Calculated properties

Task: estimate the harmonic transition-state theory on optB88-vdW//rev-vdW-DF2 result for the surface reaction CH2CCH(ads) + O(ads) → CHCCH(ads) + OH(ads) on Ir(100) (remark: the same calculation in rev-vdW-DF2 missed its lab check on barriers).
Answer: log10 of the forward rate constant in s⁻¹ at 200 °C, per site at unit coverages 3.4, log10 of the forward rate constant in s⁻¹ at 300 °C, per site at unit coverages 5.1, log10 of the forward rate constant in s⁻¹ at 400 °C, per site at unit coverages 6.2 and base-10 logarithm of the per-site reverse rate constant in s⁻¹ at 300 °C and unit coverages 7.8